DFT results

An In atom (neighbours O at 2.10, 2.10, 2.11 and 2.15 Å; H at 1.85 Å; nearest metal Zn at 3.25 Å; 1.85 Å from the defect) at interstitial H (charge -1; as H on metal; nearest metals In at 1.9 Å, In at 2.1 Å, Ga at 3.1 Å, Zn at 3.3 Å and Zn at 3.5 Å) in amorphous InGaZnO4 of low density (5.24 g/cm³) was studied in r²SCAN (remark: not checked against measurements; a learned potential made the glass; usually not the lowest form at this charge; without the cell's charged background, about 0.2 eV higher per unit of positive charge; with the core hole its sign may differ), where its initial-state In 1s binding-energy shift (relative to its element's mean in the defect-free film) equals -0.28 eV and its initial-state In 1s binding-energy shift (relative to the same atom without the defect) equals -0.46 eV.